First-principles data

Crystal & Symmetry & System & Method & Remark & Volume per atom [Å3/atom] \\
\hline
tetragonal MoNTi & I-4m2 & - & PBEsol & - & 12 \\
1T-HfSe2 & P-3m1 & - & PET-MAD-S 1.6+D3(BJ) (machine-learned potential) & - & 25 \\
hexagonal AsMn3Ni3P2 & P-6 & - & PBE & not the ground state & 12 \\
tetragonal CaO6PbSn2 & P4/mmm & - & MACE-MPA-0 (machine-learned potential) & - & 14 \\
rhombohedral CdHgTe2 & R3m & - & LDA & - & 34 \\
orthorhombic InN3Sc2 & Immm & at 2 GPa & PET-MAD-S 1.6 (machine-learned potential) & - & 12 \\
B2 AlRh & Pm-3m & - & PBEsol & - & 13 \\
monoclinic LuO3Sc & P21/m & - & r²SCAN & - & 12 \\